Computed values

formula, space group, case, functional, remark, result
α-Al2O3, R-3c, "aluminum-site zinc (Zn_Al), charge +1, spin 1, about C3 symmetry, nucleus: O with 3 Al at 1.90 to 1.99 Å and 1 Zn at 2.08 Å, with the most spin, mean of 3 alike", r2SCAN on HSE06 geometries, in a test radical the isotropic part was over 25% off the all-electron value, ¹⁷O A_iso -21.0 MHz; ¹⁷O axial hyperfine parameter b with A∥ = a + 2b -23.6 MHz
alpha-quartz SiO2, P3221, "Sc on Si's site, charge +1, spin 1, about C1 symmetry, nucleus: O with 1 Si at 1.66 Å, with the most spin", HSE06, "a lower, rearranged state exists", ¹⁷O A_iso -24.6 MHz; ¹⁷O axial hyperfine parameter b with A∥ = a + 2b -67.0 MHz; ¹⁷O quadrupole coupling constant -15.4 MHz; electric field gradient asymmetry parameter 0.51; integrated spin magnetization in the atom's Voronoi volume 0.952 electrons; spin-up minus spin-down s occupation in the atom's PAW sphere 0.013 electrons
monoclinic HfO2, P21/c, "interstitial Ru, charge +3, spin 1/2, about Ci symmetry, nucleus: O with 4 Hf at 2.15 to 2.71 Å and 1 Ru at 2.18 Å, 2.18 Å from the atom with the most spin, mean of 2 alike", PBEsol on HSE06 geometries, -, ¹⁷O A_iso -0.45 MHz; ¹⁷O axial hyperfine parameter b with A∥ = a + 2b -2.07 MHz; ¹⁷O quadrupole coupling constant -5.47 MHz; integrated spin magnetization in the atom's Voronoi volume 0.006 electrons
zircon-type HfSiO4, -, "hafnium vacancy (V_Hf), charge -1, spin 1/2, about C1 symmetry, nucleus: O with 1 Si at 1.69 Å and 1 Hf at 2.36 Å, with the most spin", PBEsol on HSE06 geometries, this charge is never the stable one, ¹⁷O A_iso -17.9 MHz; ¹⁷O axial hyperfine parameter b with A∥ = a + 2b -89.1 MHz; ¹⁷O quadrupole coupling constant -9.12 MHz; integrated spin magnetization in the atom's Voronoi volume 0.610 electrons
wurtzite ZnO, P63mc, "Ni on Zn's site, charge +1, spin 3/2, about C3v symmetry, nucleus: O with 1 Ni at 1.87 Å and 3 Zn at 2.03 Å, 1.87 Å from the atom with the most spin, mean of 4 alike", HSE06, -, ¹⁷O A_iso -18.9 MHz; ¹⁷O axial hyperfine parameter b with A∥ = a + 2b -7.21 MHz; ¹⁷O quadrupole coupling constant -2.44 MHz; electric field gradient asymmetry parameter 0.12; integrated spin magnetization in the atom's Voronoi volume 0.199 electrons; spin-up minus spin-down s occupation in the atom's PAW sphere 0.008 electrons
bixbyite In2O3, Ia-3, "vacancy-tin pair (V_In–Sn_In), charge -1, spin 1/2, on the In site with 6 O at a mean 2.18 Å and the In site with 6 O at a mean 2.19 Å, about C1 symmetry, nucleus: O with 3 In at 2.20 to 2.28 Å, with the most spin", DD-PBE0 on HSE06 geometries, this charge is never the stable one, ¹⁷O A_iso -48.1 MHz; ¹⁷O axial hyperfine parameter b with A∥ = a + 2b -125 MHz; ¹⁷O quadrupole coupling constant -14.0 MHz; integrated spin magnetization in the atom's Voronoi volume 0.856 electrons
rutile GeO2, -, "vacancy-fluorine pair (V_Ge–F_O), charge -2, spin 1/2, about Cs symmetry, nucleus: O with 2 Ge at 1.91 Å, with the most spin", r2SCAN on HSE06 geometries, in a test radical the isotropic part was over 25% off the all-electron value, ¹⁷O A_iso -93.6 MHz; ¹⁷O axial hyperfine parameter b with A∥ = a + 2b -118 MHz
rock-salt MgO, -, "vacancy-nitrogen pair (V_Mg–N_O), charge -2, spin 1/2, about C4v symmetry, nucleus: O with 6 Mg at 2.09 to 2.18 Å, 2.96 Å from the atom with the most spin, mean of 4 alike", HSE06, -, ¹⁷O A_iso -5.13 MHz; ¹⁷O axial hyperfine parameter b with A∥ = a + 2b -2.68 MHz; ¹⁷O quadrupole coupling constant -0.12 MHz; integrated spin magnetization in the atom's Voronoi volume 0.014 electrons; spin-up minus spin-down s occupation in the atom's PAW sphere 0.001 electrons; PAW-sphere p spin population of the atom 0.012 electrons
anatase TiO2, -, "titanium vacancy (V_Ti), charge 0, spin 1, about C1 symmetry, nucleus: O with 1 O at 1.21 Å, part of the defect and with the most spin", DD-PBE0 on HSE06 geometries, the state is in doubt, ¹⁷O A_iso -29.7 MHz; ¹⁷O axial hyperfine parameter b with A∥ = a + 2b 47.2 MHz; ¹⁷O quadrupole coupling constant -8.63 MHz; integrated spin magnetization in the atom's Voronoi volume 1.010 electrons
InGaZnO4, P2/m, "Ga on Zn's site next to Zn on Ga's site, Ga and Zn ordered in rows, charge +1, spin 1/2, about C1 symmetry, nucleus: O with 3 Zn at 1.96 to 2.01 Å and 1 Ga at 2.01 Å, 2.59 Å from the atom with the most spin", r2SCAN on HSE06 geometries, in a test radical the isotropic part was over 25% off the all-electron value, ¹⁷O A_iso -18.4 MHz; ¹⁷O axial hyperfine parameter b with A∥ = a + 2b -20.6 MHz
sinoite (Si2N2O), -, "vacancy-oxygen pair (V_N–O_N), charge +1, spin 1/2, about C1 symmetry, nucleus: O with 2 Si at 1.61 to 1.64 Å, 1.61 Å from the atom with the most spin", HSE06, this charge is never the stable one, ¹⁷O A_iso -38.0 MHz; ¹⁷O axial hyperfine parameter b with A∥ = a + 2b -11.5 MHz; ¹⁷O quadrupole coupling constant -4.93 MHz; electric field gradient asymmetry parameter 0.28; integrated spin magnetization in the atom's Voronoi volume 0.069 electrons; spin-up minus spin-down s occupation in the atom's PAW sphere 0.005 electrons
hexagonal La2O3, -, "vacancy-nitrogen pair (V_La–N_O), charge +1, spin 1/2, on the O site with 4 La at a mean 2.39 Å, about C1 symmetry, nucleus: O with 1 N at 1.37 Å and 3 La at 2.55 to 2.58 Å, 1.37 Å from the atom with the most spin", DD-PBE0 on HSE06 geometries, -, ¹⁷O A_iso -13.8 MHz; ¹⁷O axial hyperfine parameter b with A∥ = a + 2b -24.8 MHz; ¹⁷O quadrupole coupling constant -11.3 MHz; integrated spin magnetization in the atom's Voronoi volume 0.135 electrons
m-ZrO2, -, "zirconium-site iron (Fe_Zr), charge +2, spin 3, about C1 symmetry, nucleus: O with 1 Fe at 1.85 Å and 2 Zr at 2.11 Å, 1.85 Å from the atom with the most spin", DD-PBE0 on HSE06 geometries, -, ¹⁷O A_iso -2.28 MHz; ¹⁷O axial hyperfine parameter b with A∥ = a + 2b 2.77 MHz; ¹⁷O quadrupole coupling constant -5.01 MHz; integrated spin magnetization in the atom's Voronoi volume 0.017 electrons